Simulation summary

We ran optB88-vdW on Ta$_{4}$VMo in I4/mmm, tetragonal (remark: doubtful: it includes the strain energy of another functional's geometry) and found that its E$_{mix}$ (ref. Ta$_{2}$Mo and Ta$_{2}$V, both P4/mmm) is 3.396 meV per atom.